Q: What does HSE06@PBE give for Hf<sub>4</sub>Te<sub>3</sub>SO<sub>20</sub> (#6)?
A: The computed E<sub>gap</sub> is 3.26 eV.

When bulk HfO2 (phase not stated) is measured, the smallest direct gap is 5.9 eV.
Task: estimate the revPBE result for the (100) t-HfO<sub>2</sub> surface (5.4-Å-thick slab).
Answer: computed min. direct gap 2.599 eV

Q: What does DFT-PBEsol give for the (11-20) Cs<sub>2</sub>O surface (#166) (10.7-Å-thick slab) (remark: doubtful: it includes the strain energy of another functional's geometry)?
A: The surface formation energy is 0.18 J m-2.

Task: estimate the DFT-PBEsol result for the (11-20) RhCo surface (#187) (7.8-Å-thick slab).
Answer: electronic density of states near the Fermi level (within about 0.2 eV) 1.538 states/eV per atom, degree of spin polarisation around E<sub>F</sub> -25.39 % and maximum atom-resolved spin moment 2.000 μB

Q: What does optB86b-vdW give for Ge7Si5 (P3m1)?
A: The computed gap between the highest occupied and lowest unoccupied levels is 0.127 eV.

Task: estimate the DFT-PBEsol result for PdAu (#166).
Answer: ⟨v<sub>F</sub>⟩ 5.053 10⁵ m/s

Task: estimate the Stillinger-Weber (force field) result for the (010) Hg<sub>6</sub>SeTe<sub>5</sub> surface (#8) (20.5-Å-thick slab).
Answer: surface formation energy 0.43 J m-2

Q: What does DFT-r2SCAN give for phosphorus-site tin (Sn<sub>P</sub>) in TaPO<sub>5</sub> (#15) (1-in-4 replacement)?
A: The computed largest energy gap near the Fermi level is 2.757 eV and the computed gap between the highest occupied and lowest unoccupied levels is 1.471 eV.